Computed values

crystal; symmetry; system; theory; remark; result
Nb4Se3S5; Cm, #8; -; rVV10; -; density of states within about 0.4 eV of the Fermi energy 0.559 states/eV per atom
rock-salt gallium(II) telluride; Fm-3m, #225; uniaxially strained by -2% along [111]; HSE06 hybrid DFT; -; "density of states within about 0.2 eV of the Fermi energy 0.390 states/eV per atom; mean Fermi speed 11.47 10⁵ m/s; E(ε) − E(0) -0.737 meV atom⁻¹; σ_uniaxial (tensile > 0) 0.178 GPa"
ZrSnPtS6; P3m1; -; optPBE-vdW; -; E_form -0.90 eV/atom
Cd3ZnS2Te2; R3m, #160; -; N12; doubtful: it includes the strain energy of another functional's geometry; E_form -0.45 eV/atom
AlB4N5; I-4m2, #119; +2% strain along [110], no Poisson relaxation; r2SCAN meta-GGA; -; "average nearest-neighbor distance 1.625 angstrom; minimum distance from N to its nearest neighbors 1.601 angstrom; distance from N to its farthest first-shell neighbor 1.610 angstrom"
Hf3TiP4; P3m1, #156; -; r2SCAN meta-GGA; without LO-TO splitting; top zone-centre optical mode 389 cm^-1
Ca2PCl; R-3m, #166; -; HSE06@PBE; -; calculated band gap 2.32 eV
Pb2FeNbO6; P4/mmm, #123; -; PET-OMat-S (machine-learned potential); -; volume per atom 13.3 A^3/atom
Co2PdSn4; R-3m, #166; -; r2SCAN meta-GGA; -; volume per atom 18.8 A^3/atom
PdAu2Zn2; R-3m, #166; biaxially strained by -1.5% in the (0001) plane, cell otherwise fixed; DFT (PBEsol); without LO-TO splitting; top zone-centre optical mode 205 cm^-1
ScZnGaAl; Pmmm; -; HISS; -; lowest zone-centre optic mode frequency (negative when imaginary) 128.9 cm^-1
Zr3Co4Ge4; Immm; -0.8% biaxial strain in the (001) plane; r2SCAN meta-GGA; -; "a-axis lattice constant 3.798 angstrom; lattice parameter b 6.534 angstrom; lattice constant c 12.95 angstrom; calculated density 8.265 g/cm3; average nearest-neighbor distance 2.473 angstrom; minimum distance from Ge to its nearest neighbors 2.359 angstrom"
Ra2LaSbO6; R-3; +1.5% uniaxial strain along [11-20], other dimensions held; DFT (PBEsol); -; "lowest zone-centre optic mode frequency (negative when imaginary) 29.19 cm^-1; direction-averaged optical dielectric constant 4.476; n_avg (long-wavelength limit, mean over directions) 2.116"
Ti4AuInC2; P-6m2, #187; -; DFT (PBEsol); -; E_form -0.73 eV/atom
ZrTa2C3; Immm; -; HSE06 hybrid DFT; -; density of states within about 0.2 eV of the Fermi energy 0.244 states/eV per atom
RhClIBr; C2, #5; -; HSE06+D3; -; volume per atom 28.1 A^3/atom
Nb2O2IBr3; P1, #1; +3% strain along [010], no Poisson relaxation; rVV10; without LO-TO splitting; top zone-centre optical mode 416 cm^-1
Sr2NbO4; I4/mmm, #139; uniaxially strained by +2% along [110]; HSE06 hybrid DFT; -; lowest zone-centre optic mode frequency (negative when imaginary) 77.71 cm^-1
TiCo2Ga; Fm-3m; +4.5% biaxial strain in the (001) plane, other dimensions held; DFT (PBEsol); -; lowest zone-centre optic mode frequency (negative when imaginary) 173.7 cm^-1
Nb2WMo3; Cmm2, #35; -; PET-OMAD-S (machine-learned potential); -; bulk modulus B 220 GPa
Hf2ZrRh; P4/mmm, #123; -; HSE06 hybrid DFT; -; volume per atom 19.9 A^3/atom
GaB2P2Sb; P3m1; -; SevenNet-l3i5 (machine-learned potential); -; lowest zone-centre optic mode frequency (negative when imaginary) 93.20 cm^-1
LaZn2AlGe; Imm2, #44; -; PBEsol+D3(BJ); -; calculated band gap 0.00 eV
TaW; Cmmm, #65; -; DFT (PBEsol); -; bulk modulus B 263 GPa
La3P2O; Immm, #71; -; DFT (PBEsol); -; volume per atom 23.2 A^3/atom
Y2RuNiZn; Imm2, #44; +2% isotropic strain within the (001) plane; HSE06 hybrid DFT; -; calculated band gap 0.00 eV
Sc9Hf2Zr; Immm, #71; -; r2SCAN meta-GGA; -; E_form 0.08 eV/atom
CsKAg2O4; C2; -3% biaxial strain in the (001) plane, other dimensions held; r2SCAN meta-GGA; -; ε(0) 6.4
RbCa2TaO5; Immm; -; HSE06 hybrid DFT; -; bulk modulus B 117 GPa
CdAl4P4Se; R3m, #160; -; r2SCAN meta-GGA; -; CBM effective mass 0.35 m₀
CsLaMo2O8; P-3m1, #164; -; PBE0; -; calculated band gap 6.42 eV
SnSi2Ge2O9; C2, #5; -; HISS; -; calculated band gap 5.09 eV